Simulation summary

According to r2SCAN+rVV10, the reaction Si-Si + HBr → Si-Br + H-Si of one molecule with one Si-Si bond in amorphous SiOₓ with x = 1.75 (modelled as Si40O70) (at one 2.35 Å bond picked as typical, with the attacked Si bonded to 3 O and 1 Si, and the leaving Si to 3 O and 1 Si at angles of 106°, 109° and 117° to the bond) (remark: the glass is a bond-switching model) has a ZPE correction to the energy of the reactant complex (relative to the isolated molecule and pristine glass) of 0.05 eV.

At the r2SCAN+rVV10 level, the reaction Si-O + CH3OH → Si-OCH3 + H-O of one molecule with one Si-O bond in porous OSG (SiCOH) network of composition Si27C18O45H54 with three Si atoms for every two methyl groups (one typical bond, r = 1.62 Å, θ(Si–O–Si) = 150°, nearest neighbors of attacked Si: 3 O and 1 C, of leaving O: 2 Si) (remark: the glass is a bond-switching model) shows a ZPE correction to the energy of the reactant complex (relative to the isolated molecule and pristine glass) of 0.03 eV, a zero-point energy correction to the transition-state energy relative to the free gas and the empty glass of -0.05 eV and a ZPE correction to the reaction energy (from the gas-phase molecule and pristine glass) of 0.05 eV.

According to r2SCAN+rVV10, the reaction Sn-O + H2O → Sn-OH + H-O of one molecule with one Sn-O bond in vitreous ZnSnO3 (reacting bond 2.29 Å, picked for a low product, attacked Sn CN(O) = 6, leaving O CN = 2 Zn + 2 Sn, angles to the bond 97°/102°/133°) (remark: a learned potential made the glass) has a ZPE correction to the energy of the reactant complex (relative to the isolated molecule and pristine glass) of 0.14 eV.

At the r2SCAN+rVV10 level, the reaction Si-O + NH3 → Si-NH2 + H-O of one molecule with one Si-O bond in compacted SiO2 glass (breaking one 1.64 Å bond, chosen for its low saddle-point energy, between an attacked Si with 4 O ligands and a leaving O linking 2 Si at an angle of 122°) (remark: the glass is a bond-switching model) shows a ZPE correction to the energy of the reactant complex (relative to the isolated molecule and pristine glass) of 0.14 eV, a zero-point energy correction to the transition-state energy relative to the free gas and the empty glass of 0.01 eV and a ZPE correction to the reaction energy (from the gas-phase molecule and pristine glass) of 0.08 eV.

According to r2SCAN+rVV10, the reaction S-S + H2O → S-OH + H-S of one molecule with one S-S bond in vitreous GeS2 (d(S–S) = 2.06 Å for a single typical bond, attacked S: 1 S, 1 Ge, leaving S: 1 S, 1 Ge, 102° to the bond) (remark: a learned potential made the glass) has a ZPE correction to the energy of the reactant complex (relative to the isolated molecule and pristine glass) of 0.07 eV and a ZPE correction to the reaction energy (from the gas-phase molecule and pristine glass) of 0.02 eV.

At the r2SCAN+rVV10 level, the reaction Al-O + NH3 → Al-NH2 + H-O of one molecule with one Al-O bond in amorphous LaAlO3 (at one 1.78 Å bond picked for a low transition state and for a low product, with the attacked Al bonded to 4 O, and the leaving O to 3 Al and 1 La at angles of 91°, 92° and 175° to the bond) (remark: a learned potential made the glass) shows a ZPE correction to the energy of the reactant complex (relative to the isolated molecule and pristine glass) of 0.16 eV.

According to r2SCAN+rVV10, the reaction Zr-O + H2 → Zr-H + H-O of one molecule with one Zr-O bond in vitreous Zr2Al2O7 (attack on the Zr of an ZrO7 unit at one 2.23 Å bond chosen for a low saddle point, leaving O shared by 3 Zr at 87° and 146° to that bond) (remark: a learned potential made the glass; other bonds change too) has a ZPE correction to the energy of the reactant complex (relative to the isolated molecule and pristine glass) of 0.20 eV, a zero-point energy correction to the transition-state energy relative to the free gas and the empty glass of 0.13 eV and a ZPE correction to the reaction energy (from the gas-phase molecule and pristine glass) of 0.24 eV.

According to r2SCAN+rVV10, the reaction P=O + HCl → P(Cl)-OH of one molecule with one P=O bond in phosphosilicate glass with one P to eight Si (modelled as Si32P4O74) (at one 1.45 Å bond picked for a low transition state and for a low product, with the attacked P bonded to 4 O, and the double bond's O to 1 P) (remark: the glass is a bond-switching model) has a ZPE correction to the energy of the reactant complex (relative to the isolated molecule and pristine glass) of 0.08 eV and a ZPE correction to the reaction energy (from the gas-phase molecule and pristine glass) of 0.16 eV.

At the r2SCAN+rVV10 level, the reaction Si-H + NH3 → Si-NH2 + H2 of one molecule with one Si-H bond in hydrogenated silicon-rich silicon nitride (SRN, a-SiN:H, H atomic fraction 13%) represented by Si52N56H16 (cleavage of one 1.49 Å bond chosen for a low-lying transition state, between an attacked Si bonded to 2 H and 2 N and a leaving H bonded to 1 Si) (remark: the glass is a bond-switching model) shows a ZPE correction to the energy of the reactant complex (relative to the isolated molecule and pristine glass) of 0.11 eV and a zero-point vibrational energy correction to ΔE_rxn (from the separated molecule and glass, by-product taken out to the gas phase) of -0.16 eV.

According to r2SCAN+rVV10, the reaction Si-C + CH3OH → Si-OCH3 + H-C of one molecule with one Si-C bond in amorphous SiC:H dielectric whose H atomic fraction is 42% (represented by Si40C44H60) (1.89 Å bond (low-product choice), Si attacked with 4 C neighbours, leaving C with 1 H and 3 Si neighbours at 84°, 113° and 116° to the bond) (remark: the glass is a bond-switching model) has a ZPE correction to the energy of the reactant complex (relative to the isolated molecule and pristine glass) of 0.08 eV, a zero-point energy correction to the transition-state energy relative to the free gas and the empty glass of 0.04 eV and a ZPE correction to the reaction energy (from the gas-phase molecule and pristine glass) of 0.09 eV.

According to r2SCAN+rVV10, the reaction Si-O + HBr → Si-Br + H-O of one molecule with one Si-O bond in vitreous MgSiO3 (at one 1.64 Å bond between the attacked Si (bonded to 4 O) and the leaving O (bonded to 1 Si and 2 Mg, at 116° and 134° to the bond), selected for its low transition state) (remark: a learned potential made the glass; other bonds change too) has a ZPE correction to the energy of the reactant complex (relative to the isolated molecule and pristine glass) of 0.07 eV and a ZPE correction to the reaction energy (from the gas-phase molecule and pristine glass) of 0.16 eV.

According to r2SCAN+rVV10, the reaction Si-O + H2S → Si-SH + H-O of one molecule with one Si-O bond in vitreous Si2N2O (one typical bond, r = 1.64 Å, θ(Si–O–Si) = 114°, nearest neighbors of attacked Si: 1 O and 3 N, of leaving O: 2 Si) (remark: a learned potential made the glass; other bonds change too) has a ZPE correction to the energy of the reactant complex (relative to the isolated molecule and pristine glass) of 0.17 eV.

At the r2SCAN+rVV10 level, the reaction Si-H + HCl → Si-Cl + H2 of one molecule with one Si-H bond in hydrogenated amorphous silicon carbonitride (SiCN:H) with 21% H (modelled as Si46N32C26H28) (at one 1.49 Å bond picked for a low transition state, with the attacked Si bonded to 1 H and 3 C, and the leaving H to 1 Si) (remark: the glass is a bond-switching model; this glass's gap and easiest reactions may be those of defects) shows a ZPE correction to the energy of the reactant complex (relative to the isolated molecule and pristine glass) of 0.04 eV, a zero-point energy correction to the transition-state energy relative to the free gas and the empty glass of 0.01 eV and a zero-point vibrational energy correction to ΔE_rxn (from the separated molecule and glass, by-product taken out to the gas phase) of -0.10 eV.

According to r2SCAN+rVV10, the reaction Ga-O + H2 → Ga-H + H-O of one molecule with one Ga-O bond in vitreous Ga2O3 (one typical bond, r = 1.84 Å, θ(Ga–O–Ga) = 99°/129° to it, nearest neighbors of attacked Ga: 5 O, of leaving O: 3 Ga) (remark: a learned potential made the glass) has a ZPE correction to the energy of the reactant complex (relative to the isolated molecule and pristine glass) of 0.10 eV.

According to r2SCAN+rVV10, the reaction Si-O + NH3 → Si-NH2 + H-O of one molecule with one Si-O bond in non-crystalline SiOₓ of composition x = 1.5 (Si44O66 cell) (one typical site, bond length 1.62 Å, attacked Si bound to 3 O and 1 Si, leaving O bound to 2 Si with a bond angle of 150°) (remark: the glass is a bond-switching model) has a ZPE correction to the energy of the reactant complex (relative to the isolated molecule and pristine glass) of 0.05 eV and a zero-point energy correction to the transition-state energy relative to the free gas and the empty glass of 0.02 eV.

According to r2SCAN+rVV10, the reaction Si-C + CH3OH → Si-OCH3 + H-C of one molecule with one Si-C bond in amorphous SiBCN with 8 at.% H (Si28B24N54C8H10 model) (single bond of length 1.82 Å chosen for a low saddle-point energy, nearest neighbours 3 N and 1 C for the attacked Si, 1 B and 2 Si for the leaving C, angles to the bond at the latter 106° and 133°) (remark: the glass is a bond-switching model; other bonds change too; this glass's gap and easiest reactions may be those of defects; counted from a lower form of the glass) has a ZPE correction to the energy of the reactant complex (relative to the isolated molecule and pristine glass) of 0.05 eV.

According to r2SCAN+rVV10, the reaction B-O + HCl → B-Cl + H-O of one molecule with one B-O bond in borosilicate glass with an atomic ratio B:Si = 4:15 (modeled as Si30B8O72) (for one 1.37 Å bond taken as typical, with O (linking 1 B and 1 Si at 131°) displaced from the attacked B (3-fold coordinated by O)) (remark: the glass is a bond-switching model) has a ZPE correction to the energy of the reactant complex (relative to the isolated molecule and pristine glass) of 0.06 eV and a ZPE correction to the reaction energy (from the gas-phase molecule and pristine glass) of 0.13 eV.